Within RPBE at r2SCAN's lattice, Sc on Si's site next to interstitial O in 4H-SiC (space group P63mc) (4H polytype, charge -3, Cs symmetry) is found to have a mean O–Si distance (defect O to 3 Si neighbours) of 1.785 Å.